First-principles data

Formula, Space group, System, Functional, Result
zinc sulfate (ZnSO4), Pnma, -, "r2SCAN+U, scaled to measurement", Mn²⁺ luminescence energy from r2SCAN+U 1.81 eV
As3Ba2La7S2Se4, I4/mmm, -, DFT (r2SCAN), net magnetic moment μ 0.00 Bohr magnetons per atom
La2CuAu3, Imm2, -, DFT (r2SCAN), net magnetic moment μ 0.00 Bohr magnetons per atom
Al4CrGa2O24SiV4, P1, -, hybrid DFT (HSE06), calculated band-gap energy 3.06 eV
SrPd5, P6/mmm, (11-20) surface, DFT (r2SCAN), WF 4.04 eV
Ba4Cu3O8, R3m, -, r2SCAN+U, net magnetic moment μ 0.00 Bohr magnetons per atom
WMo2Ni3Pd3, Pmmm, -, DFT (r2SCAN), ΔEf -0.03 eV/atom
Ag3S8Ti4, R3m, -, hybrid DFT (HSE06), calculated minimum direct energy gap 1.05 eV
GeN2Sc2, P4/nmm, -, DFT (r2SCAN), bulk elastic modulus 78 GPa
NaOs6Si6Sr2Th2, I4/mmm, -, DFT (r2SCAN), mean surface energy of the equilibrium morphology 0.66 J m-2; proportion of the equilibrium particle surface occupied by the dominant facet type 74 %; ECS flatness 5.3; degree of elongation of the equilibrium particle shape 1; ECS sphericity 0.61; nanoparticle formation energy (size 5 nm) -0.482 eV/atom
Fe3NiZr2(11-21) slab, P63/mmc, -, DFT (r2SCAN), E_surf 2.35 J m-2
RuTa3, Pm-3n, -, DFT (r2SCAN), calculated band-gap energy 0.00 eV